r²SCAN predicts that a neutral Ti monovacancy (VTi) (site 1 of 2) in hexagonal Ti3FePd12 [P-6m2, No. 187] (48-atom cell, from the pure elements) (remark: doubtful: it includes the strain energy of another functional's geometry) has a formation enthalpy of 3.83 eV.

r²SCAN predicts that a neutral Hg interstitial in MgCdHgTe3 [P-4m2] (24-atom cell, from the pure elements) has a formation enthalpy of 1.57 eV.